Compound, Space group, System, Theory, Remark, Result
trigonal ScU3Co6Ge2, P3m1, -, AM05, -, volume 14 A^3/atom
tetragonal Zr3MoRh2, P4/mmm, "neutral Rh vacancy, 24-atom supercell, elemental reference states", MS-PBEl, doubtful: it includes the strain energy of another functional's geometry, formation energy E_f 2.6 eV
tetragonal ordered PbS0.2Se0.8, I4/m, -, DFT-LDA, doubtful: the gap is so narrow that the bands may be inverted, me* 0.11 m_0
trigonal K3Ta2BiO9, P-3m1, "Hf on the Ta site, 1 out of 4", DD-RSH-CAM, doubtful, total magnetization of the cell 1 μ_B
CaInBr3, Cmcm, "(110) surface, 8.0 Å film", optB86b-vdW, doubtful: it includes the strain energy of another functional's geometry, surface energy γ 0.4 J/m2
monoclinic Co8CN3, C2/m, -, GGA-PBEsol, -, DOS within ~0.4 eV of EF 0.882 states/eV per atom; ΔE_mix vs. Pnnm Co2N and Pnnm Co2C -7.545 meV/atom
trigonal TaW3Se6Te2, P3m1, "Sb on the Te site (next to 3 Ta), 1 out of 6", optB88-vdW, -, DOS within ~0.4 eV of EF 0.237 states/eV per atom
monoclinic ordered In0.75Ga0.25As, Pm, "Sn on the As site (site 4 of 4), 1 out of 16", r²SCAN, -, a-axis lattice constant 7.024 Å; unit cell dimension b 4.209 Å; cell length c 7.405 Å; avg. dopant–NN distance (4 neighbors) 2.720 Å; volumetric strain based on volume per atom 1.378 %